Computed values

- BaPt4Zn in F-43m: MS-PBEl DOS near EF (about ±0.2 eV) 0.717 states/eV per atom
- TiCuAl4 in Cmmm: HISS+SOC DOS near EF (about ±0.2 eV) 0.286 states/eV per atom